Computed values

[PET-MAD-S 1.6 (machine-learned potential)] ordered NbGa1.5Al1.5 (space group P-4m2, No. 115), substitutional tungsten on the niobium site, on 1 of 8 sublattice sites: substitution energy = 1.29 eV
[r²SCAN+SOC] Hf6NiSi2 (space group P-62m, No. 189), substitutional germanium on the silicon site, on 1 of 6 sublattice sites (remark: doubtful: it includes the strain energy of another functional's geometry): substitution energy = 0.06 eV
[MACE-MPA-0 (machine-learned potential)] Ca6Mg2O (space group Fm-3m, No. 225), substitutional chlorine on the oxygen site, on 1 of 4 sublattice sites: substitution energy = 3.11 eV
[DFT (r2SCAN)] MnFeCo2Ni4 (space group C2/m, No. 12), substitutional rhenium on the manganese site, on 1 of 4 sublattice sites (remark: doubtful: it includes the strain energy of another functional's geometry): substitution energy = 0.85 eV